Computed values

The band of the wag of NH2 bonded to Hf (mixed with the Hf-N stretch of NH2 bonded to Hf; one mode per cell) at the reacting site after the step O-HfCl3* + NH3 → O-HfCl2(NH2)* + HCl (earlier: HfCl4 binds at O-H and loses Cl as HCl) on OH-terminated α-cristobalite SiO$_2$(101) with 4.9 single Si-OH groups per nm² (slab model with a cell area of 1.6 nm²) was studied in r2SCAN+rVV10 (remark: the product may have lower forms; less sure, as it couples to atoms that were held), where its contrib. of named motion to band equals 66 %.